pristine Rh(111), surface Rh atom (bonded to 9 Rh, and to Cl and Nb of the adsorbate; 0.1 Å above the adsorbate-free surface's top heavy atom; one of 2 alike) beside reacted NbCl5 (split into Cl4Nb (on Rh) and Cl (on Rh)), 1.01 nm⁻² coverage
functional: r²SCAN+rVV10
remark: other products may be lower
smallest bonded Rh–Rh distance: 2.63 Å
largest bonded Rh–Rh distance: 2.76 Å
Rh–Cl(ads) bond length: 2.42 Å
Rh–Nb(ads) bond length: 2.75 Å